When α-PtO2 [P63mc, #186] is calculated with r2SCAN+rVV10, the theoretical E_g of the non-polar reference phase is 1.76 eV.
When free carriers (electrons) in UO2(H2AsO4)2·H2O [C2/c, #15] is calculated with r2SCAN + spin-orbit coupling (remark: The electrons are so heavy that they may hop rather than move in bands, which the calculation assumes), the absolute Seebeck coefficient S(T = 600 K) at doping level N = 1e+18 cm⁻³ is -807 uV/K, the absolute Seebeck coefficient S(T = 600 K) at doping level N = 1e+19 cm⁻³ is -608 uV/K, the absolute Seebeck coefficient S(T = 600 K) at doping level N = 1e+20 cm⁻³ is -409 uV/K and the absolute Seebeck coefficient S(T = 600 K) at doping level N = 1e+21 cm⁻³ is -205 uV/K.
We ran r2SCAN+rVV10 on AgMgInSe3 [Cm, #8] and found that its isochoric specific heat capacity (298 K) is 0.293 J g⁻¹ K⁻¹.
When CaAuAs [P63/mmc] (at 300 K) is calculated with r²SCAN (remark: metallic, and in good metals electrons carry most of the heat; the lattice part leaves out scattering by electrons, so may be too high), the phonon thermal conductivity along the a axis is 2.2 W m⁻¹ K⁻¹, the lattice thermal conductivity along the b axis is 2.2 W m⁻¹ K⁻¹ and the phonon thermal conductivity parallel to c is 1.0 W m⁻¹ K⁻¹.
When Al(TeO3)F [P21/c, #14] (at 300 K) is calculated with r²SCAN, the lattice thermal conductivity κ_L is 9.1 W m⁻¹ K⁻¹, the lattice thermal conductivity κ_pure of isotopically pure material is 9.3 W m⁻¹ K⁻¹, the lattice contribution to the thermal conductivity with 100 nm grains is 5.6 W m⁻¹ K⁻¹, the phonon thermal diffusivity D_ph is 3.7 mm²/s, the heat capacity at constant volume (C_v) is 2.49 MJ/(m³ K) and the heat-capacity-weighted mean anharmonic linewidth relative to frequency (%) is 1.2.
When CdIn4P4Se [R3m, #160] (at 300 K) is calculated with r2SCAN+rVV10, the phonon thermal conductivity along the a axis is 15 W m⁻¹ K⁻¹, the lattice thermal conductivity along the b axis is 15 W m⁻¹ K⁻¹ and the phonon thermal conductivity parallel to c is 7.8 W m⁻¹ K⁻¹.
When hole carriers in Ba2Si3O8 [P21, #4] is calculated with HSE06 + spin-orbit coupling (remark: The holes are so heavy that they may hop rather than move in bands, which the calculation assumes), the absolute Seebeck coefficient S(T = 900 K) at doping level N = 1e+18 cm⁻³ is 797 uV/K, the absolute Seebeck coefficient S(T = 900 K) at doping level N = 1e+19 cm⁻³ is 599 uV/K, the absolute Seebeck coefficient S(T = 900 K) at doping level N = 1e+20 cm⁻³ is 400 uV/K and the absolute Seebeck coefficient S(T = 900 K) at doping level N = 1e+21 cm⁻³ is 201 uV/K.
We ran r2SCAN+rVV10 on α-As2Te3 [C2/m, #12] and found that its F_vib(50 K) is 19 meV per atom, its F_vib(100 K) is 11 meV per atom, its F_vib(200 K) is -18 meV per atom, its F_vib(298 K) is -58 meV per atom, its F_vib(600 K) is -228 meV per atom and its F_vib(1000 K) is -512 meV per atom.